Simulation summary

DFT (LDA) predicts that MnFe (P-6m2) (remark: without LO-TO splitting) has a top optical phonon of 286 cm⁻¹.
PBE+D3(BJ) predicts that AlInO3 (R3c) has a calculated smallest direct gap of 2.507 eV.
DFT (r2SCAN) predicts that ordered Ta0.25Nb0.75P (C2) (uniaxially strained by +0.75% along [100]) has a longest distance from Nb to its first shell of neighbours of 2.557 Å and a mean transverse strain of -0.163 %.
DFT-PBEsol gives Pt2CuAl (P4/mmm) (uniaxially strained by +2.4% along [001]) a volume of 14 Å³ per atom.
PBE+U gives Li2SnMn3O8 (Cc) a net moment of 0.0 μB per atom.
PBE+D3(BJ) predicts that AlBNP (P-6m2) (fixed AlBNAs cell) has a lowest optical phonon at the zone centre (negative if imaginary) of 45.12 cm⁻¹.
MACE-MPA-0 (machine-learned potential) predicts that SrTiO2 (R3m) has a bulk modulus of 80 GPa.
CHGNet 0.3.0+D3(BJ) (machine-learned potential) gives Bi2TeI (R-3m) (+1.5% (0001) biaxial strain) a volume of 36 Å³ per atom.
DFT-PBE gives PbB2GeO6 (R-3) a calculated smallest direct gap of 4.329 eV.
optB88-vdW predicts that Cr2OSeI2 (Pmm2) has a net moment of 1.0 μB per atom.
MACE-MPA-0 (machine-learned potential) predicts that HgZnGaSb2 (P2/m) has a volume of 27 Å³ per atom.
PBE+D3(BJ) gives SbGaP2 (P3m1) a density of 4.201 g/cm³, a mean distance to the nearest neighbour of 2.431 Å, a lattice constant a of 3.812 Å, a lattice constant c of 7.961 Å and a mean distance from the P site to its first shell of neighbours of 2.466 Å.